First-principles data

1. Ta on Hf's site near the interface of monoclinic HfO2(001) on amorphous SiO2, 1.0 Å into the monoclinic HfO2 from interface 2, at a site bonded to 7 O: r2SCAN (remark: one site in one model; shallow levels aren't counted) stable charge state (EF at VBM of monoclinic HfO2) 1 e, charge state of lowest formation energy, Fermi level at the CBM of monoclinic HfO2 0.00 e